formula  symmetry  measured  functional  computed band gap [eV]
Ga3CsTe8Cl12  R32  -  r2SCAN+rVV10  1.72
TcMo2BaO9  P-3m1  -  r2SCAN+U  0.00
Mo2YLaN6  C2/c  -  r²SCAN  2.30
WFeBa3N5  P21  -  r²SCAN  1.65
ReSi18N30H11  P1  -  r²SCAN  1.13
NbAlBe2N4  I-42m  -  HSE06  4.37
Ru2MgO8  P1  -  HSE06  0.58
Cu2SrS2  I41/amd  -  HSE06  3.07
TiN  F-43m  TiN (rock-salt (B1), Fm-3m): band gap 0 eV (a metal, no gap)  r²SCAN  0.00
BeMnCaP2  P3m1  -  HSE06  1.47
B2S2O9  C2  -  r2SCAN+rVV10  7.70
SbTeI  P3m1  SbTeI (phase not stated): optical gap 1.25 eV (along c, E parallel to c)  G0W0 with spin-orbit coupling  0.90
ZnBaSbTe4  C2/m  -  r²SCAN  0.69
Ni2La2Te5  C2  -  r2SCAN+rVV10  0.00
galena (PbS)  -  band gap 0.41 eV (bulk)  HSE06  0.80
Co2MnO6H  Cm  -  r2SCAN+rVV10  0.00